DFT results

Calculations on the reaction CoF(OH)(g) → CoF(g) + OH(g) with r2SCAN-D4//ωB97X-D3(BJ) (remark: not checked against measurements; a ground state's spin is unsure) yield a BDE(0 K) of 4.31 eV.
Calculations on the reaction SiH3SiH(g) → SiH(g) + SiH3(g) with B2GP-PLYP-D3(BJ)//ωB97X-D3(BJ) (remark: not checked against measurements) yield a BDE(0 K) of 2.57 eV.
Calculations on the gas-phase dissociation SbBr2(NH2) → SbBr(NH2) + Br with CCSD(T)//ωB97X-D3(BJ) (remark: not checked against measurements) yield a BDE(0 K) of 2.86 eV.
Calculations on the gas-phase dissociation SiMeEt → SiEt + CH3 with r2SCAN-D4//ωB97X-D3(BJ) (remark: not checked against measurements) yield a BDE(0 K) of 2.91 eV.
Calculations on the gas-phase dissociation ZnCl(OMe) → ZnCl + OCH3 with PBE0-D3(BJ)//ωB97X-D3(BJ) (remark: not checked against measurements) yield a BDE(0 K) of 3.25 eV.
With CCSD(T)//ωB97X-D3(BJ), we obtain for the gas-phase dissociation pyrazine → C4H3N2 (SMILES [c]1cnccn1) + H (remark: not checked against measurements) a BDE(0 K) of 4.59 eV.
With B2GP-PLYP-D3(BJ)//ωB97X-D3(BJ), we obtain for the gas-phase dissociation SbOBr → SbO + Br (remark: not checked against measurements) a BDE(0 K) of 2.83 eV.
Calculations on the gas-phase dissociation PtCp(OH) → PtCp + OH with PBE0-D3(BJ)//ωB97X-D3(BJ) (remark: not checked against measurements) yield a BDE(0 K) of 3.69 eV.
With PBE0-D3(BJ)//ωB97X-D3(BJ), we obtain for the gas-phase dissociation SnMe2(iPr) → SnMe2 + iPr (remark: not checked against measurements) a BDE(0 K) of 1.32 eV.
Calculations on the gas-phase dissociation MoCpMe2 → MoMe2 + Cp with ωB97M-V//ωB97X-D3(BJ) (remark: not checked against measurements; a ground state's spin is unsure) yield a BDE(0 K) of 3.34 eV.
With ωB97M-V//ωB97X-D3(BJ), we obtain for the gas-phase dissociation TMDSO → (CH3)2SiHOSi(CH3)2 + H (parent molecule: 1,1,3,3-tetramethyldisiloxane) (remark: not checked against measurements) a BDE(0 K) of 4.06 eV.
With ωB97M-V//ωB97X-D3(BJ), we obtain for the reaction Pt(CO)3(NH3)(g) → Pt(CO)2(NH3)(g) + CO(g) (remark: not checked against measurements) a BDE(0 K) of 0.66 eV.